Simulation summary

compound; symmetry; method; result
EuYPb6; P4/mmm; r²SCAN; "avg. Bader vol. (Eu) 21.7 Å³; avg. Bader vol. (Y) 18.9 Å³; avg. Bader vol. (Pb) 32.3 Å³"
Ba2Sr2Ga3; C2/m, no. 12; r²SCAN; "avg. Bader vol. (Ba) 35.8 Å³; avg. Bader vol. (Sr) 25.5 Å³; avg. Bader vol. (Ga) 43.6 Å³"
KAu4Sn6; Fddd, no. 70; r²SCAN; "avg. Bader vol. (K) 19.9 Å³; avg. Bader vol. (Au) 26.2 Å³; avg. Bader vol. (Sn) 24.4 Å³"
Mg3Rh4Si; R-3m, no. 166; r²SCAN; "avg. Bader vol. (Mg) 4.9 Å³; avg. Bader vol. (Rh) 21.2 Å³; avg. Bader vol. (Si) 11.8 Å³"
Mo15Se19; P63/m, no. 176; r²SCAN; "avg. Bader vol. (Mo) 14.1 Å³; avg. Bader vol. (Se) 28.8 Å³"
K5O2Cl; I4/mcm, no. 140; r²SCAN; "avg. Bader vol. (K) 21.0 Å³; avg. Bader vol. (O) 20.5 Å³; avg. Bader vol. (Cl) 41.0 Å³"
ZrCuGeSb; P4/nmm, no. 129; r²SCAN; "avg. Bader vol. (Zr) 15.0 Å³; avg. Bader vol. (Cu) 13.8 Å³; avg. Bader vol. (Ge) 20.7 Å³; avg. Bader vol. (Sb) 25.6 Å³"
rock salt RbBr; Fm-3m, no. 225; r²SCAN+rVV10; "avg. Bader vol. (Rb) 29.7 Å³; avg. Bader vol. (Br) 48.9 Å³"
CsAmTe4; P4/nbm, no. 125; r²SCAN+rVV10; "avg. Bader vol. (Cs) 40.9 Å³; avg. Bader vol. (Am) 22.8 Å³; avg. Bader vol. (Te) 40.0 Å³"
Mn5Fe4O12; P-1, no. 2; r²SCAN+U; "avg. Bader vol. (Mn) 10.2 Å³; avg. Bader vol. (Fe) 7.7 Å³; avg. Bader vol. (O) 12.7 Å³"
Nb3VRu2; Cmmm, no. 65; r²SCAN; "avg. Bader vol. (Nb) 14.6 Å³; avg. Bader vol. (V) 12.2 Å³; avg. Bader vol. (Ru) 19.0 Å³"
C13H13F3N2O2; P-1; r²SCAN+rVV10; "avg. Bader vol. (C) 8.7 Å³; avg. Bader vol. (H) 6.3 Å³; avg. Bader vol. (O) 16.0 Å³; avg. Bader vol. (N) 12.6 Å³; avg. Bader vol. (F) 15.2 Å³"
La2Pd5Sn; I4mm; r²SCAN; "avg. Bader vol. (La) 20.6 Å³; avg. Bader vol. (Pd) 20.9 Å³; avg. Bader vol. (Sn) 23.2 Å³"
Ca2InSn; P4/mmm, no. 123; r²SCAN; "avg. Bader vol. (Ca) 15.4 Å³; avg. Bader vol. (In) 37.7 Å³; avg. Bader vol. (Sn) 42.4 Å³"
C30H30N8O6; P-1; r²SCAN+rVV10; "avg. Bader vol. (C) 9.2 Å³; avg. Bader vol. (H) 5.8 Å³; avg. Bader vol. (O) 18.0 Å³; avg. Bader vol. (N) 14.5 Å³"
Ir(SO4)2; C2/m; r²SCAN+rVV10; "avg. Bader vol. (Ir) 13.6 Å³; avg. Bader vol. (S) 3.8 Å³; avg. Bader vol. (O) 14.7 Å³"
ScP; P63/mmc; r²SCAN; "avg. Bader vol. (Sc) 10.6 Å³; avg. Bader vol. (P) 27.7 Å³"
Mg2AgGa3; Fmmm, no. 69; r²SCAN; "avg. Bader vol. (Mg) 6.6 Å³; avg. Bader vol. (Ag) 26.1 Å³; avg. Bader vol. (Ga) 23.2 Å³"
Ba3V(BO3)3; R-3, no. 148; r²SCAN+U; "avg. Bader vol. (Ba) 23.1 Å³; avg. Bader vol. (V) 8.1 Å³; avg. Bader vol. (B) 1.5 Å³; avg. Bader vol. (O) 14.6 Å³"
Y2InGa; P4/mmm, no. 123; r²SCAN; "avg. Bader vol. (Y) 17.9 Å³; avg. Bader vol. (In) 33.2 Å³; avg. Bader vol. (Ga) 29.0 Å³"
Bi6Zn3Fe4O24; P-1; r²SCAN+U; "avg. Bader vol. (Bi) 14.0 Å³; avg. Bader vol. (Zn) 11.5 Å³; avg. Bader vol. (Fe) 7.8 Å³; avg. Bader vol. (O) 14.5 Å³"
CaLaRu2Ge2; P4mm, no. 99; r²SCAN; "avg. Bader vol. (Ca) 15.1 Å³; avg. Bader vol. (La) 25.5 Å³; avg. Bader vol. (Ru) 19.2 Å³; avg. Bader vol. (Ge) 24.7 Å³"
InRh3Te5; P2/m; r²SCAN; "avg. Bader vol. (In) 21.6 Å³; avg. Bader vol. (Rh) 18.8 Å³; avg. Bader vol. (Te) 26.7 Å³"
Dy2Cr2C3; C2/m, no. 12; r²SCAN; "avg. Bader vol. (Dy) 15.7 Å³; avg. Bader vol. (Cr) 10.7 Å³; avg. Bader vol. (C) 13.7 Å³"